First-principles data

We ran r2SCANh on Lu$_{12}$BiSb$_{3}$O$_{28}$ in C2/m, monoclinic and found that its formation energy from the elements is -3.1 eV per atom.
We ran an optimally tuned hybrid (PBE-based) on Na$_{3}$TcN$_{3}$ in P2$_{1}$/c, monoclinic and found that its optimally tuned α$_{SR}$ is 25.9 % and its spread of the Wannier function used for tuning is 5.53 Å².
We ran r2SCAN+rVV10 on Zn$_{2}$SiSe$_{4}$ in I$\bar{4}$, tetragonal and found that its bulk elastic modulus is 50 GPa.
We ran r2SCAN+rVV10, against HSE06's band edges on an interstitial H atom (H$_{i}$) in K$_{3}$InSb$_{2}$ in Ibam, orthorhombic and found that its E$_{f}$(H_i⁺, E$_{F}$ = E$_{VBM}$) is 0.56 eV.
When MnSi$_{17}$N$_{24}$ in Pm, monoclinic is calculated with r²SCAN, the bulk elastic modulus is 247 GPa.
We ran HSE on GaAlSb2 in I-42d and found that its calculated lowest direct bandgap is 1.58 eV and its calculated E$_{g}$ (with SOC) is 1.19 eV.
We ran r²SCAN on the (520) surface of BaPtAs in P213 and found that its WF is 3.0 eV.
We ran r²SCAN on Ti$_{6}$Al$_{2}$C in Fm$\bar{3}$m, cubic and found that its formation energy from the elements is -0.5 eV per atom.